Computed values

Task: estimate the BEEF-vdW result for CoPt₃Ni₂Al₆ [C2/m, No. 12] (remark: not the ground state).
Answer: density of states within about 0.4 eV of the Fermi level 0.410 states/eV per atom, spin polarisation near the Fermi level -12.63 % and largest spin moment on one atom 0.981 μB